First-principles data

Within r2SCAN, Na2SnTeO6 (P21/c, no. 14) is found to have a mean on-site interatomic force constant (IFC) for Na of 66 N/m, a mean on-site interatomic force constant (IFC) for Sn of 402 N/m, a mean on-site interatomic force constant (IFC) for Te of 720 N/m and a mean on-site interatomic force constant (IFC) for O of 221 N/m.